MnCuS2 [R-3m] | PET-OMat-S (machine-learned potential) | minimum optical phonon frequency ω_min at the Γ point (imaginary modes negative) 78.71 1/cm
AlIn3Ga4As6Sb2 [Pm] | PET-OMAD-S (machine-learned potential) | minimum optical phonon frequency ω_min at the Γ point (imaginary modes negative) 35.69 1/cm
La2Ir4GaSi3 [P-4m2] | SevenNet-0 (machine-learned potential) | minimum optical phonon frequency ω_min at the Γ point (imaginary modes negative) 47.97 1/cm
HfVMo2N2 [Amm2] | PBEsol | minimum optical phonon frequency ω_min at the Γ point (imaginary modes negative) -61.79 1/cm